hydroxylated monoclinic HfO2(001) surface (7.6 bridging OH/nm²), surface Hf atom (bonded to 6 O, and to N of the adsorbate; 1.0 Å below the adsorbate-free surface's top heavy atom) beside reacted HfCp(NMe2)3 (turned into C11H24HfN3 (with H from the slab, on Hf and O)), 0.95 nm⁻² coverage; r²SCAN ΔSCF on r²SCAN+rVV10 geometries (remark: its lab check passed, but had no case like this; other products may be lower; less sure for a transition metal in a compound); XPS chemical shift of Hf 4f7/2 from the substrate component: 0.20 eV; initial-state contribution to the Hf 4f7/2 core-level shift relative to the substrate peak: 0.20 eV; final-state term of ΔE_B(Hf 4f7/2) relative to the substrate peak: 0.00 eV
a single Ga adatom on Si(111), with one H on each top Si atom; HSE06+D3(BJ)//r²SCAN+rVV10 (remark: the same calculation in r2SCAN+rVV10 missed its lab check on metal adatoms; D3's coefficients switch near this geometry; the program warned about an electronic state); adsorption energy referenced to the isolated gas-phase atom (negative if bound): -0.928 eV
polar Pca2₁ phase of HfO2 with 6.25 cat.% Y and compensating vacancies on 1.56% of O sites, (111) film, 0% biaxial strain, Hf30Y2O63 SQS cell, homogeneous polarization switching via the tetragonal phase; r²SCAN+rVV10 (remark: not checked against measurements); barrier height for polarization switching: 68.9 meV per formula unit; relative energy of the reversed state (initial state = 0, dopants not redistributed): 17.9 meV per formula unit; spontaneous polarisation along c, taken as half the switched charge: 49.0 μC/cm²; spontaneous polarization P_s perpendicular to the film plane: 28.5 μC/cm²
Si(CH3)2_ads on platinum (111); RPBE//rev-vdW-DF2 (remark: the same calculation in rev-vdW-DF2 missed its lab check); E_f [CH4(g)/SiH4(g)/H2(g) reference]: -0.69 eV
TiC in Fm-3m, Ca migration by the vacancy mechanism, on Ti's site, paired with a vacancy of Ti; RPBE on r²SCAN geometries (remark: not checked against measurements); solute–vacancy binding enthalpy at 0 K (positive when the pair is bound): 1.55 eV
6-layer stack of BN in Ab Ca Ab Bc Ca Ab stacking, bottom-up stacking notation, uppercase anions; r²SCAN+rVV10; van der Waals gap between the facing atomic planes of layers 1 and 2 from the bottom: 3.274 Å; van der Waals gap between the facing atomic planes of layers 2 and 3 from the bottom: 3.261 Å; van der Waals gap between the facing atomic planes of layers 3 and 4 from the bottom: 3.261 Å; van der Waals gap between the facing atomic planes of layers 4 and 5 from the bottom: 3.263 Å; van der Waals gap between the facing atomic planes of layers 5 and 6 from the bottom: 3.277 Å
(110) face of bare tantalum, ordered monolayer of the sulfonic acid C6H6O3S (R-SO3H → RSO3* + ½ H2, R = phenyl), molecular coverage 3.72 nm⁻², 2 per periodic cell; rev-vdW-DF2 (remark: this kind of calculation missed its lab check; such tilts were far too large; a ring has leant over, and binds through its carbons); average cant angle of the tails, measured from the surface normal: 79 °
Si(001) with an overlayer of SiO2, Si atom (bonded to 3 O at 1.64 to 1.69 Å and 1 S at 2.00 Å; bonded to the added S; 3.1 Å into the amorphous SiO2 from the interface) at a Si dangling bond (backed by three O) with added S (charge -1; 2.9 Å into the amorphous SiO2 from the interface) in a stack; r²SCAN ΔSCF on HSE06 geometries (remark: atoms' shifts narrowly missed their lab check; one small model of the interface; the frozen core made Si's shifts 12% too large in test molecules); Si 2p CLS vs. the same atom with the defect absent: -1.51 eV
amorphous gallium zinc oxide with an atomic Ga:Zn ratio of 1:2, O atom (of a hydroxyl; neighbours Ga at 1.88 Å (which has 4 O), Zn at 1.98 Å (4 O), Zn at 2.24 Å (5 O); H at 1.003 Å; 1.0 Å from the defect) at interstitial H (charge +1; as a hydroxyl; nearest metals Ga at 2.4 Å, Zn at 2.5 Å, Zn at 2.5 Å, Zn at 2.6 Å and Zn at 2.8 Å); LAK with a full core hole on r²SCAN geometries (remark: such values missed their lab check; a learned potential made the glass; includes a lasting rearrangement of the glass); O K-edge absorption onset shift relative to the same atom without the defect: 2.03 eV; ΔE_centroid (O K-edge XAS, relative to the same atom without the defect): 1.02 eV
wurtzite GaN, As-Fe pair (AsN–FeGa), charge +2, spin 5/2, about Cs symmetry, nucleus: Ga with 3 N at 1.89 to 1.90 Å and 1 As at 2.42 Å, 4.0 Å from the atom with the most spin, mean of 2 alike; DFT-HSE06 (remark: a state with opposed spins is lower; not HSE06's ground state); ⁶⁹Ga quadrupolar coupling constant C_Q: 51.1 MHz; quadrupolar asymmetry parameter η_Q: 0.16; Voronoi spin population of the atom: 0.038 electrons; s-projected spin magnetization within the atom's PAW sphere: -0.004 electrons; local p-channel spin population (PAW-sphere projection): 0.020 electrons; integrated d spin density inside the atomic PAW sphere: 0.013 electrons
AlPt in P2_13, #198, freestanding 1.22 nm (100) film, 10 atomic layers, both surfaces ending in Al/Pt, truncated 0.92 Å above the next Al/Pt layer, ordered top-side H adsorbate layer, 4.2 × 10¹⁴ atoms/cm²; PBEsol on rescaled r²SCAN geometries (remark: not checked against measurements); hydrogen adsorption energy ΔE_ads per adatom (referenced to ½ H2, negative if favorable, without zero-point correction): -0.37 eV
the aqueous conversion of [Zn(C3H4N2)2(OH)(H2O)2]⁺ (trigonal bipyramidal, singlet, ligand bound by 2 ring N, protonated at ring N ×2) to [Zn(C3H3N2)(C3H4N2)(H2O)3]⁺ (trigonal bipyramidal, singlet, ligand bound by 2 ring N, protonated at ring N), balanced by liquid water; ligand, in any protonation state: pyrazole; LC-ωPBE-D3(BJ)/SMD//B3LYP-D4 with no outer waters (remark: not checked against measurements); Gibbs energy change under standard-state conditions at 25 °C: 6.5 kJ/mol